Calculated properties

Within DFT (PBEsol), CoRuSi2Ti2 (space group Pmn21) is found to have an elastic Debye temperature of 527.8 K.
Within MACE-MPA-0 (machine-learned potential), C2CrSc2 (space group C2/m) is found to have an elastic Debye temperature of 581.9 K.
Within r2SCAN meta-GGA, Mg4HgPbSe4Te2 (space group Cm) is found to have an elastic Debye temperature of 165.1 K.
C4MoW3 (space group Imm2) was studied in DFT (PBEsol), where its elastic Debye temperature equals 684.1 K.
Within MACE-MPA-0+D3(BJ) (machine-learned potential), Ba4Br5P (space group Immm) is found to have an elastic Debye temperature of 162.8 K.
Cs2Se3SnTeZn (space group Cm) was studied in HSE06 hybrid DFT, where its elastic Debye temperature equals 141.3 K.
Within DFT-LDA, Ba2OP2Sr2 (space group I4/mmm) is found to have an elastic Debye temperature of 288.1 K.
Within r2SCAN meta-GGA, GaIr2Zn (space group Cmmm) is found to have an elastic Debye temperature of 362.1 K.
Ca2CoMgRh (space group C2/c) was studied in MACE-MPA-0 (machine-learned potential), where its elastic Debye temperature equals 258.0 K.
BaO6PbSnTi (space group Pmmm) was studied in SevenNet-l3i5+D3(BJ) (machine-learned potential), where its elastic Debye temperature equals 474.7 K.
Cs2MgSn (space group Cmcm) was studied in DFT (PBEsol), where its elastic Debye temperature equals 111.9 K.
Ag2Au3In2 (space group P-1) was studied in DFT (PBEsol) (remark: doubtful: it relaxed to a cell whose proportions differ from the given one's by over 8%), where its elastic Debye temperature equals 148.3 K.